First-principles data

amorphous InZnO_x (In/Zn = 1/2), O atom (neighbours In at 2.09 Å (which has 5 O), In at 2.13 Å (6 O), In at 2.27 Å (6 O), Zn at 2.30 Å (5 O)), defect-free, quenched sample 2, 1 eV broadening, energy scale calibrated to ZnO's measured peak; r2SCAN with half a core hole (remark: not checked against measurements; a learned potential made the glass); X-ray absorption cross-section σ at O K-edge peak 1 of 3 1.11 Mb; O K-edge absorption cross section at the 2nd of 3 peaks 0.84 Mb; oxygen K-edge X-ray absorption cross section at peak 3 of 3 0.78 Mb
bare C54-TiSi2(001), surface Ti atom (bonded to 8 Si, and to Cl and W of the adsorbate; level with the adsorbate-free surface's top heavy atom; one of 2 alike) beside reacted WCl5 (split into Cl4W (on Si and Ti) and Cl (on Ti)), coverage 0.64 per nm²; PBEsol ΔSCF on r2SCAN+rVV10 geometries (remark: its lab check passed, but had no case like this; the thin slab distorts; the surface is metastable, as it has a lower form; other products may be lower); Ti 2p3/2 core-level shift with respect to the substrate line 0.64 eV